1. Si(001)-(2×1) slab with the remaining surface sites passivated by hydrogen, band of the symmetric C-H stretch of CH3 bonded to Ge (one mode per cell) at the reacting site after the step SiH3CH3(g) → SiH3* + CH3* (at the two atoms of one dimer (bare Ge and bare Ge)), A_cell = 2.4 nm²: PBEsol (remark: the product may have lower forms) band position (harmonic approximation) 2961 1/cm
2. clean Cu(111), ordered monolayer of the thiol C8H18S (R-SH → RS* + ½ H2, R = octyl): rev-vdW-DF2 (remark: not checked against measurements; without the metal adatoms that real thiolates bind; a small difference, which magnifies errors) ΔE_rxn per additional molecule for a coverage change from 3.64 to 4.55 nm⁻² (exothermic if negative) -1.6 eV, ΔE_rxn per additional molecule for a coverage change from 4.55 to 5.21 nm⁻² (exothermic if negative) -1.5 eV
3. Ti-for-P substitution in suspended monolayer black phosphorus: HSE06 (remark: not checked against measurements) formation energy when neutral (from hcp Ti and black P) -0.06 eV, formation energy when neutral (with P from the monolayer itself and the rest from the elements) -0.05 eV
4. wurtzite-structure AlN containing 8.33 at.% magnesium and 8.33 at.% zirconium relative to total cations, (0001) film, 0% biaxial strain, one Al₄₀Mg₄Zr₄N₄₈ SQS: LDA (remark: the same calculation in r2SCAN+rVV10 missed its lab check) electromechanical coupling coefficient k_t² 12.9 %
5. interstitial H in a stack of monoclinic HfO2(010) between Mo(110) electrodes with 5.6 more O per nm², 1.6 angstrom from the electrode's outer atomic plane at interface no. 1, 9.4×10¹³ per square centimetre: PBEsol (remark: one site in one model; not checked against measurements) E_f(E_F,electrode) relative to molecular H₂ -0.71 eV
6. IrAl/Al₀.₆₇Sc₀.₃₃N/IrAl stack in short circuit ((0001)-oriented wurtzite film, Al-terminated (001) electrodes), 8 cation planes thick, ordered alloy with zigzag chains of the rarer cation, CsCl-type IrAl strained to fit the film, abrupt single-domain model, planes counted from the interface that the polarization points away from: r2SCAN+rVV10 (remark: not checked against measurements; the electrode is strained by up to 5.7%) layer-resolved out-of-plane cation–anion polar shift (cation layer 1) 0.57 angstrom, layer-resolved out-of-plane cation–anion polar shift (cation layer 2) 0.55 angstrom, layer-resolved out-of-plane cation–anion polar shift (cation layer 3) 0.54 angstrom, layer-resolved out-of-plane cation–anion polar shift (cation layer 4) 0.54 angstrom, layer-resolved out-of-plane cation–anion polar shift (cation layer 5) 0.54 angstrom, layer-resolved out-of-plane cation–anion polar shift (cation layer 6) 0.54 angstrom
7. gas-phase dissociative electron attachment e⁻ + Ni(MeCp)(allyl) → Ni(MeCp) + allyl⁻: r2SCAN-D4//ωB97X-D3(BJ) (remark: not checked against measurements) thermochemical onset at 0 K 3.24 eV
8. amorphous In-Zn oxide (In:Zn = 1:1), O vacancy holding one H (charge 0; as H on metal; the missing O was bonded to 2 In and 2 Zn; nearest metals In at 2.0 Å, Zn at 2.1 Å, In at 2.2 Å, Zn at 2.3 Å and Zn at 3.0 Å): HSE06 (remark: not checked against measurements; a learned potential made the glass; it may ionize in a larger cell) energy of charge state q minus the mean energy of states q−1 and q+1 (q is never stable when positive) 1.20 eV
9. Pt_Si in PtSi(011) (Si termination, depth 1.9 Å), axes chosen so that b < a < c: BEEF-vdW on rescaled rev-vdW-DF2 geometries (remark: the same calculation in rev-vdW-DF2 missed its lab check on pure metals) reaction energy ΔE for host + Pt(s) → Pt-substituted host + Si(s) 1.03 eV, E_seg (vs. equivalent site 5.1 Å deep, negative when this site is preferred) 0.03 eV
10. antifluorite Ir₂P, crystal structure from r2SCAN: HSE06 + Boltzmann transport with a constant mean free path (remark: the same calculation in r2SCAN missed its lab check; the lattice has imaginary phonons at 295 K in one or more functionals) ordinary low-field Hall coefficient R_H at 295 K (negative for electrons) 2.28 ×10⁻¹⁰ m³/C
11. gas-phase dissociative electron attachment e⁻ + Mo(PhEt)(CO) → Mo(CO)⁻ + PhEt, PhEt: ethylbenzene: r2SCAN-D4//ωB97X-D3(BJ) (remark: not checked against measurements; the double hybrid and the other functionals disagree; a ground state's spin is unsure) thermochemical onset at 0 K 1.81 eV
12. unmodified (-111) face of monoclinic-phase ZrO₂, ligand transfer O* + NbCl5 → O-NbCl4* + Cl*, which hands Cl to a top Zr atom (originally bonded to 6 O), A = 1.33 nm² per surface cell: RPBE//r2SCAN+rVV10 (remark: not checked against measurements; a higher saddle may lie on the way) energy barrier from the adsorbed state 0.26 eV, transition-state energy vs. reactants at infinite separation -0.83 eV, barrier height for the reverse reaction 0.29 eV